When the Σ51 (117)[1-10] symmetric tilt grain boundary in fcc Cu (48-site bicrystal, 2.5 Å wide at its narrowest, GBs every 12 Å, 450 eV basis cutoff, strained along the GB normal at 0 K with lateral lattice constants fixed, ε = 0 at the pristine bicrystal length, positive = tensile) is calculated with DFT-PBEsol, the normal traction at 0% strain is -0.2 GPa, the normal traction at 3% strain is 5.4 GPa, the normal traction at 6% strain is 10.0 GPa, the normal traction at 9% strain is 13.9 GPa, the normal traction at 12% strain is 17.1 GPa and the normal traction at 15% strain is 17.9 GPa.